Computed values

* SC16 GaAs (Pa-3): PBE energy relative to the NiAs-type phase -207.8 meV atom⁻¹
* ScTe (P63mc): r2SCAN (remark: doubtful: it includes the strain energy of another functional's geometry) energy relative to the NiAs-type phase 458.1 meV atom⁻¹
* WC-type MoN (P-6m2): optB86b-vdW (remark: doubtful: it includes the strain energy of another functional's geometry) energy relative to the NiAs-type phase 85.82 meV atom⁻¹